hexagonal Zr4CuGaC2 (P-6m2)
functional: r2SCAN
density: 6.590 g/cm³
mean distance to the nearest neighbour: 2.449 Å
lattice constant a: 3.330 Å
lattice constant c: 13.70 Å
mean distance from the Zr site to its 3 nearest neighbours: 2.314 Å

monoclinic Na4HClBr2 (P2/m)
functional: HSE06
density: 2.587 g/cm³
mean distance to the nearest neighbour: 2.774 Å
lattice constant a: 6.970 Å
lattice constant b: 4.038 Å
lattice constant c: 6.964 Å
β of the conventional cell: 109.3 °

orthorhombic ZnCd2S3 (Cmc2_1)
functional: r2SCAN
density: 4.596 g/cm³
mean distance to the nearest neighbour: 2.405 Å
lattice constant a: 12.13 Å
lattice constant b: 7.008 Å
lattice constant c: 6.569 Å
mean distance from Zn to its 4 nearest neighbours: 2.340 Å

A15 V3Ge (Pm-3n), +1.2% uniaxial strain along [110]
functional: r2SCAN
density: 7.028 g/cm³
mean distance to the nearest neighbour: 2.430 Å
shortest distance from Ge to its first shell of neighbours: 2.645 Å
longest distance from Ge to its first shell of neighbours: 2.655 Å
mean transverse strain: -0.463 %

triclinic ordered MnAs3.5P0.5 (P1)
functional: r2SCAN
density: 6.285 g/cm³
mean distance to the nearest neighbour: 2.347 Å
lattice constant a: 5.469 Å
lattice constant b: 6.200 Å
lattice constant c: 6.207 Å
mean distance from P to its 4 nearest neighbours: 2.349 Å

tetragonal Zr2As (P4/nmm)
functional: r2SCAN
density: 7.186 g/cm³
mean distance to the nearest neighbour: 2.791 Å
lattice constant a: 3.921 Å
lattice constant c: 7.737 Å
mean distance from the Zr site to its first shell of neighbours: 2.835 Å

tetragonal Cd2GeS4 (I-42m)
functional: r2SCAN
density: 3.974 g/cm³
mean distance to the nearest neighbour: 2.313 Å
lattice constant a: 5.988 Å
lattice constant c: 9.920 Å
mean distance from the Cd site to its 4 nearest neighbours: 2.546 Å

monoclinic PbSn4S5 (C2/m)
functional: r2SCAN
density: 5.608 g/cm³
mean distance to the nearest neighbour: 2.881 Å
lattice constant a: 13.70 Å
lattice constant b: 4.132 Å
lattice constant c: 10.12 Å
β of the conventional cell: 119.5 °
measured: PbSn4S5 (montesite): density = 5.66 g/cm³ (natural, massive; species status uncertain)

tetragonal LiGaS2 (I-42d)
functional: HSE06
density: 2.917 g/cm³
mean distance to the nearest neighbour: 2.322 Å
lattice constant a: 5.574 Å
lattice constant c: 10.32 Å
mean distance from the Li site to its 4 nearest neighbours: 2.428 Å
measured: LiGaS2 (Pna21): density = 2.94 g/cm³ (calculated X-ray density)

tetragonal CuNb2Sb3 (P-4m2)
functional: r2SCAN
density: 8.576 g/cm³
mean distance to the nearest neighbour: 2.791 Å
lattice constant a: 3.765 Å
lattice constant c: 8.397 Å
mean distance from the Nb site to its 9 nearest neighbours: 2.883 Å

KRb3Tl4S4 (P3m1)
functional: r2SCAN
density: 5.070 g/cm³
mean distance to the nearest neighbour: 2.963 Å
lattice constant a: 8.636 Å
lattice constant c: 6.294 Å
mean distance from Rb to its 3 nearest neighbours: 3.198 Å
mean distance from K to its 3 nearest neighbours: 3.075 Å

half-Heusler NbFeSb, (001)-plane biaxial strain: -3%
functional: r2SCAN
density: 9.018 g/cm³
mean distance to the nearest neighbour: 2.530 Å
shortest distance from Nb to its first shell of neighbours: 2.530 Å
longest distance from Nb to its first shell of neighbours: 2.530 Å
strain normal to the (001) plane: 1.915 %

tetragonal Mn2CoIn (P4mm)
functional: r2SCAN
density: 7.810 g/cm³
mean distance to the nearest neighbour: 2.616 Å
lattice constant a: 3.134 Å
lattice constant c: 6.138 Å
mean distance from the In site to its 14 nearest neighbours: 2.939 Å

rhombohedral FrKCl2 (R-3m)
functional: HSE06
density: 3.570 g/cm³
mean distance to the nearest neighbour: 3.317 Å
lattice constant a: 4.754 Å
lattice constant c: 23.74 Å
mean distance from the Cl site to its 6 nearest neighbours: 3.389 Å

CdZn3S2Se2 (Amm2)
functional: r2SCAN
density: 4.891 g/cm³
mean distance to the nearest neighbour: 2.406 Å
lattice constant a: 3.970 Å
lattice constant b: 8.021 Å
lattice constant c: 11.31 Å
mean distance from the Cd site to its 4 nearest neighbours: 2.551 Å

B3 ZnO, (110)-plane biaxial strain: +1.6%
functional: r2SCAN
density: 5.600 g/cm³
mean distance to the nearest neighbour: 1.986 Å
shortest distance from Zn to its first shell of neighbours: 1.986 Å
longest distance from Zn to its first shell of neighbours: 1.989 Å
strain normal to the (110) plane: -1.622 %
measured: unstrained ZnO (P63mc): density = 5.61 g/cm³ (theoretical density)